PtAgF₆ [R-3], uniaxial strain ε = +1% along [1-100] | LDA | mean density of states in a window of roughly ±0.2 eV centred on E_F 0.957 states/eV per atom
Zr₄Co₄AlIn [C2/m] | r²SCAN | In-site bond length averaged over the 4 nearest neighbours 2.621 Å